Calculated properties

Task: estimate the r2SCAN result for Ag2AlGaTe4 in Pc, #7.
Answer: formation enthalpy -0.32 eV atom⁻¹

Q: What does MACE-MPA-0 (machine-learned potential) give for Rh8FeCo in Cmmm, #65?
A: The formation enthalpy is 0.01 eV atom⁻¹.

Q: What does PBEsol give for Sc4CuAg3O8 in R-3m, #166?
A: The formation enthalpy is -2.35 eV atom⁻¹.

Q: What does PET-OMat-S (machine-learned potential) give for MgAu2AgAl2 in P-3m1, #164?
A: The formation enthalpy is -0.40 eV atom⁻¹.

Task: estimate the SOGGA result for Ag5Al in Cmmm, #65.
Answer: formation enthalpy -0.07 eV atom⁻¹

Q: What does PET-OMat-S (machine-learned potential) give for BeHg3Te2S2 in Amm2, #38?
A: The formation enthalpy is -0.16 eV atom⁻¹.

Task: estimate the r2SCAN result for SrAg2Zn2 in P4/nmm, #129.
Answer: formation enthalpy -0.20 eV atom⁻¹

Task: estimate the PET-OMat-S (machine-learned potential) result for Ta2CrFe in Pm-3m, #221.
Answer: formation enthalpy -0.14 eV atom⁻¹

Q: What does PET-MAD-S 1.6 (machine-learned potential) give for PbCd3S4 in Cm?
A: The formation enthalpy is -0.73 eV atom⁻¹.

Task: estimate the LDA result for a sheet of SnGeTe3 in P-31m (1 layer).
Answer: formation enthalpy -0.04 eV atom⁻¹

Q: What does PBEsol+D3 give for La2SnO5 in Pbam, #55?
A: The formation enthalpy is -2.95 eV atom⁻¹.

Task: estimate the r²SCAN+rVV10 result for lanthanum cobalt manganite in R-3, #148 (remark: doubtful: it includes the strain energy of another functional's geometry).
Answer: formation enthalpy -2.88 eV atom⁻¹

Task: estimate the rVV10 result for a two-dimensional structure of In2Sb2Se3Te3 in P1, #1 (1 monolayer).
Answer: formation enthalpy -0.18 eV atom⁻¹

Q: What does r²SCAN-L give for Sn2Si7C3 in Cm, #8 (remark: doubtful: it includes the strain energy of another functional's geometry)?
A: The formation enthalpy is 0.42 eV atom⁻¹.

Q: What does WC give for ordered HgSe0.2Te0.8 in I-4, #82 (remark: doubtful: it includes the strain energy of another functional's geometry)?
A: The formation enthalpy is -0.17 eV atom⁻¹.

Q: What does rSCAN give for Ag3VSe4 in P-43m, #215?
A: The formation enthalpy is -0.39 eV atom⁻¹.

Task: estimate the LDA result for Nb2Co2In in P4/mbm, #127 (remark: doubtful: it includes the strain energy of another functional's geometry).
Answer: formation enthalpy -0.20 eV atom⁻¹

Q: What does r²SCAN+SOC give for Sr4Te3 in R-3m, #166 (remark: doubtful: it includes the strain energy of another functional's geometry)?
A: The formation enthalpy is -1.69 eV atom⁻¹.

Task: estimate the r²SCAN+D4 result for Sr2CdPAs in Cmc21, #36.
Answer: formation enthalpy -1.12 eV atom⁻¹

Experimentally, InAs (F-43m) has a formation enthalpy of -58.6 kJ/mol (298 K).
Task: estimate the HSE06 result for rock-salt InAs in Fm-3m (remark: doubtful: it includes the strain energy of another functional's geometry).
Answer: formation enthalpy -0.09 eV atom⁻¹

Q: What does SevenNet-l3i5 (machine-learned potential) give for La4PdPtN4 in Cmmm, #65?
A: The formation enthalpy is -1.22 eV atom⁻¹.

Q: What does vdW-DF3-opt1 give for Ti2TaMoPt4Al8 in Fmm2, #42 (remark: doubtful: it includes the strain energy of another functional's geometry)?
A: The formation enthalpy is -0.46 eV atom⁻¹.

Task: estimate the PET-OMat-S (machine-learned potential) result for WNi8 in I4/mmm, #139.
Answer: formation enthalpy -0.07 eV atom⁻¹

Q: What does r2SCAN give for Sc3Pd2Zn3 in P-62m?
A: The formation enthalpy is -0.61 eV atom⁻¹.